Relaxed structures from a DFT study of a regular Si-N bond near the interface of nitrided SiO2 on Si(001)

They can include metastable forms and reference structures, such as a clean host or a free molecule. Learned potentials proposed many of the starting structures, and made any amorphous part.

A reaction's end (H8N10O79Si169), relaxed in r2SCAN:
266
Lattice="12.1738 0 0 0 12.1738 0 0.1774 0.0424 29.7856" pbc="T T T"
O 0.745 5.789 0.146
O 4.848 9.847 0.135
O 7.183 2.614 0.343
Si 1.613 0.335 0.382
Si 10.69 11.776 0.38
Si 8.724 3.09 0.59
O 1.322 3.425 0.617
Si 4.042 5.405 0.559
Si 10.777 7.884 0.592
Si 6.343 10.367 0.591
Si 5.745 1.94 0.686
Si 8.483 7.014 0.73
Si 3.399 9.283 0.691
Si 0.068 6.345 1.577
Si 9.771 1.299 1.756
Si 1.419 2.247 1.754
Si 10.944 9.889 1.799
Si 4.837 3.689 1.924
Si 8.592 4.996 1.912
Si 3.746 7.31 1.871
Si 7.336 8.659 1.896
Si 2.408 10.941 1.941
Si 6.084 0.04 1.983
Si 11.64 1.864 3.1
Si 10.552 5.445 3.099
Si 1.835 6.763 3.127
Si 8.002 0.623 3.213
Si 6.722 4.335 3.214
Si 5.548 7.927 3.238
Si 9.161 9.291 3.233
Si 0.593 10.307 3.236
Si 3.068 2.99 3.269
Si 4.227 11.638 3.285
Si 9.846 7.333 4.441
Si 0.027 0.032 4.516
Si 7.359 2.475 4.534
Si 11.043 3.653 4.529
Si 2.416 4.895 4.497
Si 6.129 6.115 4.604
Si 1.244 8.512 4.582
Si 4.887 9.763 4.563
Si 8.567 11.03 4.648
Si 3.687 1.242 4.678
Si 1.826 0.614 5.944
Si 5.557 1.851 5.945
Si 9.192 3.071 5.886
Si 0.648 4.277 5.915
Si 4.258 5.487 5.886
Si 8.015 6.718 5.861
Si 11.594 7.916 5.91
Si 3.079 9.129 5.922
Si 6.715 10.373 5.93
Si 10.42 11.61 5.946
Si 7.36 8.523 7.245
Si 6.127 0.011 7.298
Si 9.79 1.258 7.277
Si 1.247 2.459 7.284
Si 4.9 3.679 7.271
Si 8.583 4.898 7.252
Si 12.203 6.096 7.272
Si 3.677 7.295 7.275
Si 11.008 9.746 7.271
Si 2.459 10.948 7.276
Si 7.97 0.612 8.626
Si 11.605 1.853 8.644
Si 3.079 3.051 8.636
Si 6.736 4.297 8.613
Si 10.391 5.497 8.635
Si 1.856 6.689 8.639
Si 5.526 7.896 8.61
Si 9.174 9.128 8.616
Si 0.658 10.321 8.644
Si 4.288 11.559 8.63
Si 3.669 1.208 9.973
Si 7.352 2.45 9.951
Si 11.015 3.686 9.991
Si 2.489 4.879 10.012
Si 6.13 6.101 10.013
Si 9.768 7.31 10.003
Si 1.243 8.491 10.018
Si 4.884 9.711 9.975
Si 8.565 10.941 9.97
Si 12.22 12.167 9.961
Si 1.858 0.573 11.344
Si 5.511 1.828 11.281
Si 9.18 3.071 11.307
Si 6.725 10.313 11.303
Si 10.408 11.529 11.304
Si 0.668 4.258 11.366
Si 4.304 5.514 11.395
Si 7.954 6.694 11.384
Si 11.586 7.893 11.381
Si 3.067 9.089 11.376
Si 9.823 1.217 12.582
Si 6.079 12.148 12.597
Si 1.296 2.409 12.692
Si 4.959 3.644 12.667
Si 8.573 4.847 12.731
Si 12.209 6.062 12.739
Si 7.32 8.526 12.728
Si 10.977 9.733 12.726
Si 2.396 10.899 12.721
Si 3.678 7.32 12.824
Si 7.95 0.632 13.824
Si 11.635 1.738 13.997
Si 3.163 3.019 14.012
Si 4.267 11.497 13.976
Si 6.751 4.216 14.088
Si 10.408 5.394 14.104
Si 9.148 9.139 14.071
Si 1.797 6.698 14.161
Si 5.543 7.941 14.174
Si 0.59 10.276 14.163
Si 3.764 1.154 15.311
Si 7.395 2.329 15.338
Si 8.518 11.094 15.263
Si 11.02 3.499 15.413
Si 2.49 4.798 15.385
Si 9.813 7.273 15.365
Si 6.149 6.013 15.468
Si 4.907 9.833 15.521
Si 12.173 12.135 15.488
Si 1.102 8.471 15.623
Si 5.738 1.228 16.576
Si 9.358 2.383 16.639
Si 0.847 3.689 16.637
Si 6.585 11.165 16.614
Si 1.903 0.755 16.663
Si 4.16 5.796 16.704
Si 7.942 6.92 16.674
Si 10.098 12.157 16.657
Si 3.125 8.853 16.803
H 10.777 9.433 16.918
O 3.678 7.326 17.016
Si 11.32 8.037 16.975
O 7.261 8.434 16.966
O 1.42 2.241 17.144
H 5.539 1.774 17.945
O 0.545 4.425 18.033
O 2.395 12.074 17.983
O 9.044 3.186 18.092
O 4.269 5.152 18.204
N 9.931 11.379 18.227
N 7.141 10.748 18.266
Si 7.035 9.044 18.465
N 2.973 9.432 18.466
O 0.403 10.572 18.466
Si 1.967 10.774 18.864
Si 8.428 6.641 18.974
O 5.558 8.643 18.962
Si 8.396 11.646 19.01
O 8.106 1.072 19.199
O 0.587 6.671 19.191
Si 11.139 10.604 19.215
Si 0.846 5.096 19.444
O 8.128 8.233 19.378
Si 8.372 2.647 19.47
O 7.134 5.821 19.506
Si 11.277 7.396 19.459
Si 4.08 8.689 19.587
Si 3.809 5.553 19.71
N 9.917 6.123 19.713
O 6.921 3.272 19.879
O 2.351 4.891 20.009
O 3.693 7.153 19.971
N 10.925 9.059 19.994
O 11.91 4.457 20.461
Si 6.543 4.719 20.509
O 2.048 11.011 20.474
O 8.546 11.113 20.523
O 11.167 11.633 20.499
Si 10.315 4.718 20.698
O 4.946 4.891 20.666
N 9.413 3.18 20.784
O 4.138 9.597 20.941
H 0.618 7.534 21.319
N 11.8 7.329 21.356
Si 9.842 11.495 21.43
Si 3.098 10.622 21.651
Si 10.967 8.929 21.759
O 7.335 4.995 21.913
H 11.726 6.501 21.927
O 9.592 0.718 22.153
O 3.694 12.023 22.208
Si 9.326 2.289 22.31
O 10.303 5.226 22.315
O 10.029 10.202 22.337
H 9.876 6.924 22.517
O 12.292 9.433 22.555
O 9.752 7.897 22.664
O 2.551 9.853 22.97
O 5.985 0.555 23.149
O 7.922 2.347 23.166
O 10.524 2.837 23.256
Si 7.005 5.668 23.339
O 5.412 5.548 23.417
O 7.391 7.26 23.423
Si 4.423 0.382 23.537
Si 10.969 4.35 23.546
O 0.4 4.489 23.57
Si 1.19 9.426 23.711
O 2.875 5.313 24.01
Si 8.638 8.143 23.955
Si 7.077 1.296 24.087
O 3.929 1.832 24.12
O 1.33 7.97 24.428
O 8.362 9.667 24.367
O 7.747 4.891 24.553
Si 4.365 5.479 24.618
O 8.049 0.152 24.66
Si 1.54 4.71 24.698
O 4.225 11.476 24.731
O 10.342 4.894 24.922
O 0.735 10.436 24.871
H 9.294 7.43 25.031
O 10.416 11.306 25.028
Si 8.825 11.023 25.182
O 6.212 2.003 25.309
Si 4.643 2.508 25.441
O 1.843 3.377 25.547
O 4.661 4.134 25.473
O 4.57 6.85 25.453
Si 8.913 4.654 25.661
O 1.012 5.753 25.788
Si 0.85 7.335 25.843
O 5.402 9.454 25.894
Si 11.77 10.976 25.858
O 11.459 7.59 26.14
Si 4.403 10.727 26.136
O 8.906 3.164 26.288
Si 5.291 7.918 26.442
O 0.311 0.041 26.576
O 3.027 10.077 26.705
O 8.476 10.804 26.735
O 8.758 5.717 26.846
O 6.779 7.424 26.773
N 3.74 2.101 26.879
O 11.338 9.96 27.038
Si 2.27 3.016 27.075
O 1.693 7.885 27.091
O 4.872 11.827 27.248
O 9.241 8.262 27.338
Si 10.845 8.466 27.358
O 10.742 1.605 27.532
Si 8.17 7.06 27.504
Si 9.307 2.322 27.629
O 4.29 7.979 27.716
Si 2.872 8.785 27.681
Si 12.197 0.99 27.843
H 7.211 1.341 27.846
O 1.114 2.161 27.779
N 8.186 1.069 27.9
Si 4.183 0.908 28.04
O 2.352 4.342 28.029
Si 8.448 11.577 28.157
O 11.403 8.03 28.795
O 2.914 0.46 28.946
O 9.445 3.393 28.852
O 9.857 11.382 28.944
O 5.304 1.555 29.012
O 7.286 10.834 29.002
O 7.916 6.798 29.061
H 5.136 5.641 29.19
O 2.546 9.177 29.2
N 0.187 0.211 29.393
Si 2.103 4.741 29.605

A reaction's end (H8N10O79Si169), relaxed in r2SCAN:
266
Lattice="12.1738 0 0 0 12.1738 0 0.1774 0.0424 29.7856" pbc="T T T"
O 0.745 5.765 0.133
O 4.862 9.844 0.167
O 7.216 2.588 0.304
Si 10.696 11.719 0.337
Si 1.612 0.285 0.372
Si 8.764 3.045 0.557
O 1.292 3.404 0.639
Si 4.035 5.378 0.552
Si 10.77 7.874 0.595
Si 6.36 10.361 0.611
Si 5.783 1.909 0.668
Si 8.489 6.994 0.727
Si 3.416 9.274 0.721
Si 0.074 6.334 1.561
Si 9.791 1.256 1.735
Si 1.412 2.205 1.748
Si 10.944 9.87 1.807
Si 4.854 3.659 1.902
Si 8.611 4.961 1.883
Si 3.758 7.286 1.873
Si 7.349 8.64 1.903
Si 6.105 0.032 2.004
Si 2.419 10.93 1.966
Si 11.643 1.837 3.1
Si 10.559 5.434 3.089
Si 1.84 6.75 3.122
Si 8.028 0.611 3.218
Si 6.739 4.318 3.196
Si 5.558 7.913 3.241
Si 9.168 9.279 3.244
Si 0.595 10.296 3.245
Si 3.079 2.965 3.25
Si 4.241 11.636 3.299
Si 9.857 7.321 4.444
Si 0.036 0.021 4.527
Si 7.379 2.47 4.532
Si 11.054 3.643 4.522
Si 2.429 4.877 4.484
Si 6.148 6.099 4.598
Si 1.253 8.5 4.585
Si 4.899 9.754 4.567
Si 3.7 1.24 4.687
Si 8.581 11.021 4.658
Si 5.574 1.854 5.946
Si 9.207 3.073 5.889
Si 0.662 4.272 5.911
Si 4.269 5.481 5.878
Si 8.026 6.714 5.865
Si 11.603 7.91 5.917
Si 3.087 9.128 5.925
Si 6.725 10.372 5.936
Si 1.836 0.616 5.951
Si 10.431 11.606 5.958
Si 7.374 8.524 7.25
Si 6.142 0.016 7.302
Si 9.806 1.261 7.283
Si 1.261 2.464 7.29
Si 4.916 3.683 7.273
Si 8.601 4.902 7.261
Si 0.045 6.093 7.278
Si 3.69 7.293 7.272
Si 11.022 9.745 7.282
Si 2.471 10.951 7.282
Si 7.985 0.619 8.631
Si 3.095 3.064 8.643
Si 6.751 4.305 8.618
Si 10.407 5.506 8.648
Si 1.87 6.698 8.647
Si 5.536 7.904 8.61
Si 9.184 9.139 8.628
Si 4.299 11.575 8.633
Si 11.618 1.865 8.653
Si 0.67 10.331 8.654
Si 3.686 1.226 9.984
Si 7.373 2.46 9.955
Si 11.028 3.697 10.007
Si 2.506 4.893 10.024
Si 6.148 6.114 10.015
Si 9.787 7.328 10.016
Si 1.26 8.506 10.031
Si 4.895 9.725 9.973
Si 8.579 10.957 9.986
Si 0.064 12.182 9.972
Si 5.536 1.846 11.287
Si 9.192 3.08 11.323
Si 6.727 10.332 11.308
Si 10.421 11.569 11.32
Si 1.871 0.606 11.357
Si 0.683 4.274 11.38
Si 4.327 5.535 11.403
Si 7.97 6.709 11.39
Si 11.601 7.925 11.402
Si 3.085 9.119 11.387
Si 9.856 1.252 12.621
Si 6.086 12.166 12.612
Si 1.292 2.428 12.718
Si 4.998 3.668 12.671
Si 8.595 4.868 12.741
Si 12.216 6.083 12.748
Si 7.323 8.542 12.726
Si 10.998 9.782 12.743
Si 2.42 10.936 12.736
Si 3.707 7.352 12.829
Si 7.962 0.645 13.828
Si 3.194 3.038 13.988
Si 4.276 11.542 14.016
Si 11.621 1.869 14.066
Si 6.779 4.254 14.113
Si 10.425 5.407 14.121
Si 1.823 6.722 14.147
Si 9.138 9.207 14.056
Si 5.563 7.973 14.204
Si 0.606 10.367 14.185
Si 3.758 1.209 15.348
Si 7.399 2.337 15.329
Si 2.569 4.83 15.344
Si 9.776 7.337 15.325
Si 8.505 11.12 15.296
Si 12.173 0.066 15.512
Si 6.173 6.047 15.519
Si 11.017 3.628 15.641
Si 1.18 8.532 15.584
Si 4.95 9.883 15.555
Si 5.742 1.289 16.603
Si 1.883 0.881 16.713
Si 9.334 2.298 16.658
Si 0.974 3.822 16.697
Si 4.173 5.817 16.747
Si 7.931 7.035 16.72
Si 6.603 11.237 16.698
Si 10.097 12.128 16.689
Si 3.176 8.887 16.809
Si 11.354 8.157 16.861
H 10.762 9.517 16.922
O 3.698 7.354 17.035
O 7.24 8.529 17.031
N 10.468 4.936 17.193
H 9.473 5.124 17.236
H 10.957 5.825 17.159
O 1.485 2.373 17.291
H 5.574 1.867 17.964
O 0.874 4.855 17.975
O 2.351 12.117 17.98
O 8.928 3.09 18.105
H 10.703 4.492 18.07
O 4.19 5.171 18.255
N 9.935 11.345 18.268
O 0.394 10.499 18.398
N 7.153 10.826 18.375
Si 7.005 9.13 18.535
N 2.978 9.472 18.456
Si 1.943 10.794 18.82
O 5.535 8.725 19.023
Si 8.382 6.74 19.058
Si 8.45 11.655 19.137
Si 11.185 10.609 19.232
Si 11.172 7.511 19.257
O 8.145 1.063 19.412
Si 8.333 2.668 19.548
Si 0.856 5.235 19.543
O 7.126 5.845 19.529
O 8.089 8.321 19.453
Si 4.045 8.745 19.621
N 9.913 6.266 19.741
O 0.413 6.801 19.683
Si 3.79 5.604 19.773
O 6.874 3.295 19.922
O 3.689 7.206 19.98
N 10.968 9.046 20.078
O 11.827 4.373 20.222
O 2.325 5.005 20.168
O 1.958 11.052 20.416
O 11.32 11.734 20.413
Si 6.535 4.753 20.558
O 8.761 11.105 20.639
Si 10.333 4.829 20.732
O 4.941 4.95 20.711
N 9.371 3.317 20.807
O 4.041 9.645 20.975
Si 10.07 11.675 21.449
Si 2.912 10.602 21.642
Si 10.74 9.028 21.816
O 7.352 5.037 21.934
O 9.78 0.9 22.105
Si 9.289 2.411 22.323
O 10.505 5.345 22.272
O 9.432 8.197 22.268
O 3.473 11.966 22.298
O 10.498 10.51 22.458
O 12.046 8.473 22.599
O 2.162 9.733 22.767
O 7.826 2.266 23.047
O 5.845 0.513 23.096
O 10.376 3.006 23.345
Si 7.055 5.66 23.397
O 5.462 5.513 23.485
Si 4.302 0.33 23.563
O 0.436 4.416 23.604
Si 11.002 4.476 23.554
O 7.422 7.231 23.556
Si 0.956 9.114 23.624
Si 8.736 8.175 23.742
Si 6.982 1.24 23.999
O 2.905 5.236 24.005
O 3.853 1.784 24.16
O 8.388 9.662 24.31
O 7.819 4.791 24.531
O 7.932 0.092 24.574
Si 4.376 5.43 24.648
O 1.448 7.916 24.59
O 0.371 10.272 24.576
Si 1.581 4.635 24.714
H 9.646 7.531 24.683
O 4.141 11.403 24.74
O 10.397 5.024 24.942
O 10.293 11.454 25.098
Si 8.736 11.006 25.162
O 6.181 1.961 25.251
Si 4.624 2.463 25.448
O 4.66 4.086 25.509
O 4.516 6.795 25.502
O 1.881 3.292 25.552
Si 8.985 4.638 25.652
O 1.09 5.653 25.846
Si 11.667 10.92 25.751
O 5.356 9.395 25.883
Si 0.902 7.228 25.951
Si 4.35 10.654 26.141
O 11.506 7.456 26.211
O 9.046 3.136 26.253
Si 5.265 7.869 26.46
O 0.362 12.059 26.493
O 2.971 9.999 26.71
O 8.359 10.765 26.712
O 6.745 7.364 26.786
N 3.767 2.043 26.905
O 8.717 5.651 26.859
O 11.265 9.887 26.921
Si 2.286 2.934 27.082
O 1.703 7.766 27.232
O 9.219 8.198 27.25
O 4.847 11.745 27.248
Si 10.817 8.403 27.321
O 10.793 1.484 27.474
Si 8.148 7.013 27.485
Si 9.39 2.262 27.585
O 1.146 2.028 27.743
Si 2.867 8.735 27.733
Si 12.241 0.846 27.767
H 7.261 1.346 27.792
O 4.302 7.963 27.763
N 8.227 1.047 27.853
O 2.336 4.251 28.049
Si 4.205 0.842 28.051
Si 8.437 11.549 28.127
O 9.536 3.311 28.832
O 11.35 8.074 28.796
O 9.858 11.327 28.9
O 2.941 0.408 28.97
O 5.345 1.472 29.01
O 7.289 10.851 29.027
O 7.928 6.801 29.057
H 5.118 5.618 29.174
O 2.557 9.184 29.239
N 0.208 0.106 29.347
Si 2.092 4.699 29.608

A reaction's end (H8N10O79Si169), relaxed in r2SCAN:
266
Lattice="12.1738 0 0 0 12.1738 0 0.1774 0.0424 29.7856" pbc="T T T"
O 0.738 5.768 0.117
O 4.839 9.831 0.178
O 7.207 2.582 0.285
Si 10.688 11.68 0.329
Si 1.591 0.272 0.354
Si 8.763 3.012 0.539
Si 4.016 5.369 0.538
Si 10.744 7.863 0.568
Si 6.348 10.321 0.609
Si 5.777 1.901 0.653
O 1.247 3.412 0.658
Si 8.465 6.992 0.719
Si 3.391 9.269 0.73
Si 0.063 6.34 1.541
Si 9.787 1.233 1.724
Si 1.395 2.194 1.741
Si 10.945 9.85 1.803
Si 4.851 3.656 1.888
Si 8.611 4.948 1.851
Si 3.747 7.278 1.868
Si 7.341 8.628 1.922
Si 6.11 0.021 1.979
Si 2.409 10.939 1.968
Si 11.633 1.831 3.094
Si 10.551 5.44 3.07
Si 1.828 6.756 3.114
Si 8.023 0.611 3.209
Si 3.073 2.967 3.236
Si 6.739 4.324 3.176
Si 5.543 7.915 3.245
Si 9.166 9.282 3.244
Si 0.59 10.3 3.247
Si 4.244 11.646 3.286
Si 9.862 7.328 4.437
Si 0.033 0.029 4.529
Si 7.381 2.481 4.517
Si 11.056 3.654 4.505
Si 2.43 4.887 4.473
Si 6.156 6.107 4.588
Si 1.259 8.51 4.584
Si 4.9 9.771 4.564
Si 3.707 1.253 4.677
Si 8.585 11.033 4.655
Si 1.839 0.637 5.942
Si 5.578 1.881 5.937
Si 9.21 3.094 5.875
Si 0.66 4.292 5.899
Si 4.275 5.505 5.865
Si 8.032 6.735 5.859
Si 11.606 7.93 5.914
Si 3.091 9.153 5.925
Si 6.729 10.397 5.934
Si 10.429 11.628 5.962
Si 7.39 8.554 7.244
Si 6.154 0.051 7.298
Si 9.809 1.293 7.281
Si 1.268 2.492 7.281
Si 4.932 3.72 7.261
Si 8.617 4.926 7.25
Si 0.057 6.118 7.272
Si 3.709 7.322 7.267
Si 11.03 9.77 7.282
Si 2.479 10.982 7.279
Si 7.992 0.668 8.64
Si 11.623 1.904 8.648
Si 3.105 3.118 8.622
Si 6.771 4.339 8.609
Si 10.418 5.543 8.643
Si 1.884 6.738 8.638
Si 5.559 7.942 8.606
Si 9.194 9.178 8.633
Si 4.31 11.619 8.625
Si 0.677 10.371 8.653
Si 0.075 0.056 9.97
Si 3.715 1.295 9.956
Si 7.391 2.515 9.975
Si 11.041 3.74 10.006
Si 2.524 4.942 10.019
Si 6.186 6.152 10.006
Si 9.802 7.366 10.018
Si 1.278 8.548 10.024
Si 4.923 9.774 9.961
Si 8.595 11.007 9.991
Si 1.903 0.692 11.314
Si 5.544 1.905 11.298
Si 9.212 3.157 11.348
Si 6.742 10.393 11.316
Si 10.434 11.627 11.331
Si 0.692 4.338 11.375
Si 4.366 5.575 11.38
Si 7.992 6.758 11.406
Si 11.616 7.977 11.396
Si 3.115 9.166 11.364
Si 6.117 0.062 12.627
Si 9.864 1.319 12.637
Si 1.336 2.504 12.704
Si 5.014 3.73 12.688
Si 7.333 8.6 12.728
Si 11.018 9.832 12.743
Si 2.492 11.038 12.656
Si 8.62 4.939 12.795
Si 12.225 6.144 12.755
Si 3.761 7.39 12.791
Si 7.975 0.742 13.867
Si 11.68 1.895 14.049
Si 3.208 3.113 14.018
Si 4.309 11.595 14.018
Si 6.789 4.304 14.145
Si 1.887 6.75 14.083
Si 9.138 9.268 14.062
Si 0.695 10.491 14.065
Si 10.446 5.529 14.196
Si 5.581 8.012 14.211
Si 3.81 1.271 15.344
Si 8.537 11.2 15.298
Si 7.441 2.425 15.409
Si 2.529 4.886 15.391
Si 9.802 7.464 15.409
Si 1.374 8.665 15.366
Si 12.233 0.109 15.503
Si 11.073 3.632 15.537
Si 6.159 6.087 15.539
Si 4.999 9.932 15.563
H 11.105 10.002 16.378
Si 11.562 8.597 16.544
Si 5.778 1.321 16.637
Si 10.138 0.062 16.665
Si 1.944 0.922 16.701
Si 9.411 2.442 16.726
Si 6.647 11.261 16.712
Si 0.93 3.86 16.769
Si 4.145 5.838 16.795
Si 7.902 7.001 16.814
Si 3.232 8.935 16.803
O 3.699 7.388 17.052
O 7.247 8.521 17.074
O 1.463 2.39 17.273
H 10.066 6.597 17.512
H 11.465 5.781 17.738
H 5.559 1.876 17.999
O 2.473 12.163 17.954
O 0.775 4.75 18.121
O 9.146 3.128 18.225
N 10.818 6.433 18.169
N 9.958 11.417 18.223
O 4.054 5.156 18.282
O 0.432 10.711 18.338
N 7.185 10.817 18.379
N 2.936 9.47 18.453
Si 6.987 9.126 18.572
Si 11.672 7.857 18.76
Si 1.989 10.863 18.799
O 5.477 8.792 18.981
Si 8.473 11.674 19.115
H 10.011 5.867 19.21
Si 8.035 6.618 19.221
Si 11.222 10.723 19.177
O 8.118 1.071 19.363
O 0.66 6.979 19.528
O 7.981 8.254 19.535
Si 8.404 2.658 19.601
Si 0.769 5.337 19.64
O 6.584 6.018 19.625
Si 4.011 8.715 19.624
O 6.954 3.38 19.813
Si 3.705 5.549 19.832
N 11.085 9.076 19.889
N 9.24 5.712 19.971
O 3.721 7.167 20.016
O 2.223 5.028 20.266
O 11.684 4.672 20.412
O 1.965 11.086 20.398
O 11.315 11.801 20.403
Si 6.374 4.704 20.556
O 8.798 11.089 20.602
O 4.763 4.71 20.748
N 9.4 3.054 20.975
Si 10.115 4.669 20.953
O 4.006 9.625 20.972
Si 10.101 11.591 21.462
Si 10.839 8.913 21.635
Si 2.895 10.603 21.633
O 7.231 4.898 21.922
O 9.514 8.11 22.1
O 9.768 0.674 22.338
O 10.602 10.362 22.343
O 3.455 11.964 22.29
O 12.133 8.357 22.448
Si 9.326 2.208 22.485
O 10.261 5.185 22.497
O 2.14 9.744 22.758
O 5.816 0.487 23.107
O 7.86 2.147 23.201
Si 7.056 5.597 23.37
O 10.434 2.825 23.486
O 5.457 5.597 23.514
O 7.546 7.135 23.457
Si 4.272 0.32 23.564
Si 8.864 8.076 23.603
Si 0.937 9.046 23.556
Si 10.933 4.345 23.709
O 0.367 4.432 23.67
O 2.898 5.174 23.97
Si 6.947 1.131 24.078
O 3.828 1.776 24.154
O 8.484 9.537 24.243
O 7.782 4.716 24.522
H 9.818 7.44 24.506
O 1.437 7.869 24.547
O 0.287 10.169 24.512
Si 4.352 5.412 24.643
O 7.803 12.083 24.642
Si 1.575 4.613 24.718
O 4.101 11.396 24.743
O 10.349 4.856 25.121
Si 8.727 10.874 25.146
O 10.255 11.415 25.057
O 6.135 1.868 25.312
Si 4.597 2.435 25.452
O 1.857 3.259 25.544
O 4.671 4.057 25.48
O 4.416 6.761 25.54
Si 8.872 4.517 25.71
Si 11.621 10.844 25.7
O 1.187 5.643 25.88
Si 0.918 7.207 25.932
O 5.303 9.366 25.87
Si 4.324 10.646 26.14
O 11.512 7.364 26.18
O 8.889 3.001 26.275
Si 5.199 7.844 26.462
O 0.331 11.961 26.465
O 2.942 10.023 26.73
O 8.393 10.617 26.709
O 6.677 7.325 26.775
N 3.735 2.021 26.902
O 8.54 5.506 26.923
O 11.194 9.801 26.851
Si 2.245 2.89 27.074
O 9.196 8.045 27.139
O 1.658 7.812 27.219
O 4.845 11.73 27.246
Si 10.78 8.31 27.26
O 10.751 1.386 27.426
Si 8.072 6.94 27.471
Si 9.339 2.145 27.583
Si 12.209 0.77 27.726
O 1.099 1.966 27.698
Si 2.828 8.756 27.744
H 7.228 1.199 27.77
O 4.256 7.971 27.778
N 8.196 0.918 27.873
Si 4.191 0.825 28.043
O 2.295 4.193 28.058
Si 8.438 11.423 28.116
O 9.54 3.21 28.81
O 11.284 8.037 28.759
O 9.855 11.24 28.907
O 2.926 0.39 28.961
O 5.326 1.464 29.003
O 7.286 10.721 29.007
O 7.878 6.84 29.058
H 5.091 5.616 29.156
N 0.192 0.065 29.325
O 2.519 9.19 29.256
Si 2.067 4.681 29.603
